First-principles data

Compound; Symmetry; System; Method; Remark; E_vac − E_VBM [eV]
CuSnIrS₄; Imma; (100)-oriented surface, top layer S, then CuIrS₂, from the bulk band edges; HSE06; -; 6.37
sodium diselenide (Na₂Se₂); P6₃/mmc; (101̄0)-oriented surface, top layer Na (out of NaSe₂), then 2 Se (out of NaSe₂) and 2 Na, from the bulk band edges; r2SCAN+rVV10; -; 3.45
Bi4In2S9; P-3c1; (01-12) surface, ending in S over 2 S, from the bulk band edges; HSE06; -; 5.54
anti-Ruddlesden–Popper Ca₄As₂O; I4/mmm; (103)-oriented surface, top layer a half layer of Ca, then As, from the bulk band edges; r2SCAN; -; 2.15
columbite-type NiV2O6; Pbcn; (110) surface, ending in O over O and NiV, from the bulk band edges; HSE06; -; 8.98
CaCN2; R-3m; (01-12) surface, ending in N over CaC, from the bulk band edges; HSE06; -; 5.44
cubic zirconium oxysulfide; -; (111)-oriented surface, top layer 3 O, then Zr, from the bulk band edges; r2SCAN; -; 6.34
Bi₂ZnF₁₂; P1̄; (010)-oriented surface, top layer a half layer of F, then Bi, a half layer of F and Zn, from the bulk band edges; r2SCAN+rVV10; -; 11.04
ordered Ge₀.₅Si₀.₅S₂; I4̄; (001)-oriented surface, top layer a half layer of Ge, then 2 S, from the bulk band edges; r2SCAN; -; 6.97
W₃Se₄S₂; P6̄m2; (0001)-oriented surface, top layer Se, then W, Se and S, from the bulk band edges; HSE06; -; 5.34
hexagonal tungsten disilicide; P6₂22; (101̄1)-oriented surface, top layer a half layer of Si, then Si, from the bulk band edges; r2SCAN; -; 4.29
scheelite-type LiBiF₄; -; (112)-oriented surface, top layer F, then 2 F, from the bulk band edges; HSE06; -; 8.49
PSe; P2₁/c; (100)-oriented surface, top layer Se, then 2 P, from the bulk band edges; r2SCAN+rVV10; -; 5.92
Zr₂N₂Se; P6₃/mmc; (0001)-oriented surface, top layer a half layer of Se, then Zr, from the bulk band edges; HSE06; -; 6.58
MnOF; C2/m; (100)-oriented surface, top layer F, then Mn₂O₂, from the bulk band edges; r2SCAN+U; -; 7.53
chalcopyrite copper gallium sulfide; -; (102)-oriented surface, top layer CuGaS₂, then CuGaS₂, from the bulk band edges; HSE06; -; 5.96
Tl₄Ta₂S₁₁; P1̄; (010)-oriented surface, top layer S, then Tl (out of TlS), S, S, S (out of TlS), Ta and S, from the bulk band edges; r2SCAN+rVV10; -; 5.08
lithium hexafluorobismuthate (LiBiF₆); R3̄; (011̄2)-oriented surface, top layer a half layer of F, then 2 F and LiBi, from the bulk band edges; HSE06; -; 12.32
Ga2TeS2; I41md; (110) surface, ending in Ga over half a plane of S and Te, from the bulk band edges; r2SCAN+rVV10; -; 5.82
CaBiCuS₃; P2₁/m; (001)-oriented surface, top layer S, then S and Bi, from the bulk band edges; HSE06; -; 5.41
Dy₃InS₆; Pnnm; (010)-oriented surface, top layer Dy, then S and S, from the bulk band edges; HSE06; 4f levels left out; 5.41
La₃BeInS₇; P6₃; (101̄0)-oriented surface, top layer a half layer of In, then S, from the bulk band edges; r2SCAN; -; 5.41
CuCd₂GaTe₄; I4̄2m; (001)-oriented surface, top layer a half layer of Cd, then 2 Te, from the bulk band edges; HSE06; -; 5.05
ordered Mg₀.₅Hg₀.₅Te; R3m; (011̄8)-oriented surface, top layer MgTe (out of MgHgTe₂), then MgHgTe₂, from the bulk band edges; r2SCAN+rVV10; -; 5.64